At the OFR2 level, a neutral vacant Sb site (site 4 of 4) in ordered Ga₀.₂₅Al₀.₇₅Sb [Cc] (32-atom supercell, elemental reference states) (remark: doubtful: it includes the strain energy of another functional's geometry) shows a formation energy E_f of 3.57 eV.

At the MACE-MPA-0 (machine-learned potential) level, neutral antisite Be on the P sublattice (site 2 of 4) in beryllium diphosphide [P2₁/c] (in the beryllium-rich limit, using a cell of 24 atoms) shows a formation energy E_f of 1.38 eV.

According to N12, a neutral Rh self-interstitial in Ga₄CoRh₂La [R3̄m] (32-atom supercell, elemental reference states) (remark: doubtful: it includes the strain energy of another functional's geometry) has a formation energy E_f of 0.29 eV.

According to r²SCAN, a neutral vacant F site (site 2 of 2) in post-perovskite sodium trifluorozincate (30-atom supercell, elemental reference states) has a formation energy E_f of 5.89 eV.

At the PBEsol level, a neutral vacant Zn site in ZnSr₂Ba [C2/m] (32-atom supercell, elemental reference states) shows a formation energy E_f of 0.66 eV.

At the PBEsol level, neutral antisite Pd on the Cu sublattice (site 1 of 4) in Cu₈PdSc₃ [P3m1] (36-atom supercell, elemental reference states) shows a formation energy E_f of -0.81 eV.

According to WC, a neutral B self-interstitial in PbBAsO₅ [P3₁] (24-atom supercell, elemental reference states) (remark: doubtful: it includes the strain energy of another functional's geometry) has a formation energy E_f of -1.53 eV.

According to r2SCAN+SOC, a neutral V-on-Ta antisite (site 1 of 2) in VTa4NbC6 [P-3m1] (48-atom cell, from the pure elements) has a formation energy E_f of 0.36 eV.

At the MACE-MPA-0 (machine-learned potential) level, a neutral vacant La site in Sn₂AuPdLa [P1̄] (30-atom supercell, elemental reference states) (remark: doubtful) shows a formation energy E_f of 3.64 eV.

At the r²SCAN level, a neutral vacant Ga site (next to 3 As and 1 P) in AlGa₃PAs₃ [P3m1] (32-atom supercell, elemental reference states) (remark: doubtful) shows a formation energy E_f of 3.78 eV.

According to PBEsol, a neutral vacant Sc site in Zn₃CuSc₃Si₂ [P31m] (27-atom supercell, elemental reference states) has a formation energy E_f of 3.61 eV.

According to HSE06, a neutral vacant Cu site in NbCu₆O₈ [Fm3̄m] (30-atom supercell, elemental reference states) (remark: doubtful: it includes the strain energy of another functional's geometry) has a formation energy E_f of -0.14 eV.

According to r2SCAN+D3(BJ)-ATM, a neutral vacant Mo site (15-fold site) in Mo₁₀Si₅P [C2] (32-atom supercell, elemental reference states) has a formation energy E_f of 1.68 eV.

At the PET-OMat-S (machine-learned potential) level, neutral antisite Mn on the Ti sublattice in Mn₃WTi₂ [P4/mmm] (24-atom supercell, elemental reference states) shows a formation energy E_f of 0.86 eV.

According to HSE06, a neutral vacant Au site (4-fold site) in GaZn₄Au₃La₂ [P4̄m2] (30-atom supercell, elemental reference states) (remark: doubtful: it includes the strain energy of another functional's geometry) has a formation energy E_f of 1.10 eV.

At the r2SCAN+SOC level, a neutral Al self-interstitial in Al₂YbGe₂ [P3̄m1] (30-atom supercell, elemental reference states) (remark: doubtful: it includes the strain energy of another functional's geometry) shows a formation energy E_f of 2.07 eV.

According to r²SCAN, a neutral K self-interstitial in KGeF₃ [P2₁/m] (30-atom supercell, elemental reference states) (remark: doubtful: it includes the strain energy of another functional's geometry) has a formation energy E_f of 0.42 eV.

According to r²SCAN, a neutral vacant Zn site (next to 1 Y, 6 Zn and 7 Zr) in Zn₆Zr₅Y [Immm] (24-atom supercell, elemental reference states) has a formation energy E_f of 1.90 eV.

According to r²SCAN, a neutral vacant Y site in AlCuPdY₃Mg₃ [P3] (27-atom supercell, elemental reference states) has a formation energy E_f of 2.82 eV.

According to HSE06, a neutral Fe-on-Bi antisite in Bi2FeAlO6 [R-3] (40-atom cell, from the pure elements) (remark: not the ground state; doubtful: it includes the strain energy of another functional's geometry) has a formation energy E_f of -0.28 eV.

According to r2SCAN+rVV10, a neutral vacant Ni site (site 1 of 5) in GaNi₁₄Ta [P4/mmm] (32-atom supercell, elemental reference states) has a formation energy E_f of 1.56 eV.

According to r2SCAN+D3(BJ)-ATM, a neutral Cu-on-Te antisite in Cu2ZnSiSe3Te [Cm] (32-atom cell, from the pure elements) has a formation energy E_f of 2.85 eV.

At the HSE06 level, neutral N in an interstitial position in SnTi₄Te₈ [R3̄m] (26-atom supercell, elemental reference states) (remark: doubtful: it includes the strain energy of another functional's geometry) shows a formation energy E_f of -1.08 eV.

At the r²SCAN level, a neutral Zr vacancy in ZrPd3Ge3Si [Pm] (32-atom cell, from the pure elements) shows a formation energy E_f of 2.08 eV.

At the r2SCAN+rVV10 level, a neutral vacant C site (next to 2 C) in C₃Se₂Cl₄ [P2₁/m] (36-atom supercell, elemental reference states) shows a formation energy E_f of 2.17 eV.

At the r²SCAN level, a neutral Cu vacancy (next to 8 Ag and 4 Cu) in Ag5Cu3 [Cm] (32-atom cell, Cu-rich) shows a formation energy E_f of 0.75 eV.

According to PBEsol, a neutral vacant Pb site (site 3 of 4) in Pb₃SSe₂ [P1̄] (24-atom supercell, elemental reference states) has a formation energy E_f of 2.19 eV.

According to rev-vdW-DF2, a neutral vacant W site (site 3 of 3) in W₃NbS₅Se₃ [P3m1] (36-atom supercell, elemental reference states) has a formation energy E_f of 5.12 eV.

According to r²SCAN, a neutral Al vacancy in Mn3AlB4 [Pmmm] (32-atom cell, from the pure elements) (remark: doubtful: the cell may not be fully relaxed) has a formation energy E_f of 2.45 eV.

According to HSE06, a neutral vacant Mo site (site 1 of 5) in Pt₃Mo₈W [P2/m] (24-atom supercell, elemental reference states) (remark: doubtful: it includes the strain energy of another functional's geometry) has a formation energy E_f of 2.90 eV.

According to r2SCAN+rVV10, a neutral W self-interstitial in W₂NbVO₁₀ [P4mm] (28-atom supercell, elemental reference states) (remark: doubtful: it includes the strain energy of another functional's geometry) has a formation energy E_f of 3.18 eV.

According to OFR2, a neutral Hf vacancy in SrHfZr2N4 [R3m] (32-atom cell, from the pure elements) (remark: doubtful: it includes the strain energy of another functional's geometry) has a formation energy E_f of 5.15 eV.